Relaxed structures from a DFT study of the gas-phase protolysis Ni(dmap)2 + CH3OH → Ni(CH3O)(dmap) + Hdmap; Hdmap: 1-dimethylamino-2-propanol, dmap: 1-dimethylamino-2-propoxide

They can include metastable forms and fragments. Learned potentials proposed many of the starting structures.

A free molecule (6 C, 15 H, 1 N, 1 Ni and 2 O atoms, triplet), relaxed in ωB97X-D3(BJ):
25
pbc="F F F"
Ni -0.842 -0.09 1.049
C -1.869 0.008 -2.811
H -2.769 -0.614 -2.919
H -1.295 -0.04 -3.752
H -2.191 1.048 -2.644
C -1.044 -0.482 -1.626
H -0.751 -1.534 -1.827
O -1.792 -0.424 -0.44
C 0.233 0.357 -1.465
H 0.961 0.176 -2.28
H -0.05 1.421 -1.489
N 0.844 0.1 -0.145
C 1.732 1.182 0.289
H 2.611 1.27 -0.377
H 2.059 0.981 1.318
H 1.181 2.133 0.284
C 1.544 -1.189 -0.096
H 1.881 -1.372 0.933
H 2.416 -1.195 -0.776
H 0.861 -1.999 -0.388
C -0.767 0.049 3.859
H -0.663 0.997 4.423
H -0.369 -0.761 4.5
H -1.854 -0.138 3.735
O -0.065 0.114 2.646

The reactants' complex (11 C, 28 H, 2 N, 1 Ni and 3 O atoms, singlet), relaxed in ωB97X-D3(BJ):
45
pbc="F F F"
Ni 0.291 -0.046 0.19
C 0.51 -0.989 -3.768
H 1.168 -0.604 -4.564
H -0.523 -0.665 -3.97
H 0.534 -2.088 -3.799
C 0.956 -0.505 -2.391
H 2.004 -0.841 -2.233
O 0.127 -1.018 -1.382
C 0.914 1.017 -2.282
H -0.09 1.355 -2.577
H 1.656 1.529 -2.922
N 1.112 1.389 -0.859
C 2.542 1.392 -0.498
H 2.624 1.578 0.581
H 2.986 0.415 -0.727
H 3.082 2.174 -1.062
C 0.533 2.71 -0.563
H -0.537 2.699 -0.807
H 0.647 2.907 0.51
H 1.035 3.494 -1.159
C -0.254 1.102 4.021
H -1.2 1.585 3.727
H 0.486 1.893 4.217
H -0.416 0.538 4.955
C 0.245 0.203 2.893
H 1.188 -0.278 3.243
O 0.464 0.939 1.728
C -0.762 -0.897 2.568
H -1.748 -0.433 2.417
H -0.852 -1.666 3.359
N -0.376 -1.524 1.281
C 0.771 -2.437 1.442
H 1.624 -1.897 1.873
H 0.505 -3.28 2.105
H 1.052 -2.818 0.452
C -1.506 -2.268 0.7
H -1.819 -3.078 1.384
H -2.349 -1.588 0.526
H -1.2 -2.686 -0.266
C -2.772 0.72 -1.296
H -3.862 0.836 -1.186
H -2.317 0.803 -0.287
H -2.407 1.579 -1.896
O -2.51 -0.518 -1.908
H -1.555 -0.734 -1.771
